r2SCAN meta-GGA predicts that SrCu2GeS4 (space group P3221) has a density of 4.17 g/cm³, an energy above competing phases of -9 meV/atom and a cohesive energy of 4.10 eV/atom. Experimentally, SrCu2GeS4 (trigonal) has a density of 4.12 g/cm³ (calculated from X-ray cell). r2SCAN meta-GGA predicts that the neutral nickel vacancy in FeCo4Ni8 (space group C2/m) has a change of the net moment by a vacancy of -0.15 μB. r2SCAN meta-GGA predicts that interstitial Be in Ti6CO2 (space group P-31m) has a binding energy of one added Be atom of -0.75 eV, a volume that one added Be atom takes up of 5.9 Å³ and a change of the cell's net moment with one Be atom added of 0.00 μB. r²SCAN+rVV10 predicts that BaMgIn11 (space group C2/m) has a magnetic moment of 0.00 μB per atom. RPBE gives Ni5B2 (space group C2/c) (remark: on (11−1)) a double layer's capacitance in RPBE of 17.6 μF/cm² and a potential of zero charge in RPBE of -0.04 V. DFT-LDA predicts that Ti3N (space group R-3c) has a density of 5.01 g/cm³, an energy above competing phases of 44 meV/atom and a states at Fermi level of 0.80 per eV per atom. r2SCAN meta-GGA gives the (131) surface of Zr2Ni3Si4 (space group Cmce) (no spin) a surface energy of 2.00 J/m². r2SCAN meta-GGA predicts that SrSe3 (space group P-421m) has a formation energy of -1.14 eV per atom. the study of adsorption in HSE06+D4 (starting from r²SCAN's structures) predicts that the InZr2Te4(001) surface (space group P2/m) has an adsorption energy of CO by HSE06+D4 of -0.04 eV. r2SCAN meta-GGA predicts that the bcc Ta(110) surface (remark: on (110), with the saddle 0.58 eV below the gas) has a barrier to splitting gaseous H2O in r2SCAN of 0.00 eV. r2SCAN meta-GGA gives YNi2P2 (space group I4/mmm) a formation energy of -1.09 eV per atom. r2SCAN meta-GGA gives Pt2Bi3 (space group P63/mmc) a density of 13.52 g/cm³, an energy above competing phases of 72 meV/atom, a cohesive energy of 3.85 eV/atom and a states at Fermi level of 0.45 per eV per atom.